First-principles data

Br4ClCs8H3 (R-3m) | r2SCAN+rVV10 | mh* (ab plane) 14 m_e | hole effective mass along the c axis 21 m_e
KO2Sb (C2/c) | r2SCAN | hole effective mass mh* at 9° from [001] 0.87 m_e | hole effective mass along b 6.9 m_e | hole eff. mass (9° from bc-plane normal) 10 m_e